- CsGaBr4 (Pnma): r2SCAN+rVV10 E_form -1.41 eV atom⁻¹
- TlPbFeBr₅ (C2/c, monoclinic): r2SCAN+U+rVV10 E_form -0.88 eV atom⁻¹
- Ba₆SnGe₂ (Immm, orthorhombic): r2SCAN E_form -0.61 eV atom⁻¹
- MgTiPt (P-3m1): r2SCAN E_form -0.75 eV atom⁻¹
- Ba₂AuZn₃ (Fmmm, orthorhombic): r2SCAN E_form -0.40 eV atom⁻¹
- Ca₄In₂Ga (R-3m, rhombohedral): r2SCAN E_form -0.43 eV atom⁻¹
- Sc₃IrCu₂ (P-3m1, trigonal): r2SCAN E_form -0.59 eV atom⁻¹
- CaCoGeO4 (Pnma): r2SCAN+U E_form -2.24 eV atom⁻¹